Computed values

According to PBEsol, tetragonal Fr2CuF5 in P4/mmm, No. 123 (remark: doubtful) has an enthalpy of formation of -2.12 eV atom⁻¹.
According to r2SCAN, triclinic In2Ga4As3NSb2 in P1, No. 1 has an enthalpy of mixing ΔH_mix from the Cm end members InGa2As2Sb and InGa2N2Sb of 12.65 meV per atom.
According to r2SCAN, TiMo2Si6 in C222 (remark: doubtful) has an electron-phonon interaction constant lambda of 0.375 and a mean free path le of conduction electrons at room temperature of 6.121 nm.
According to r2SCAN, hexagonal NbNiAs in P-62m, No. 189 has a phonon contribution to the basal-plane electrical resistivity at room temperature of 80.81 μΩ cm, a c-axis electron-phonon resistivity at room temperature of 48.43 μΩ cm, an electron-phonon interaction constant lambda of 0.570 and a mean free path le of conduction electrons at room temperature of 3.034 nm.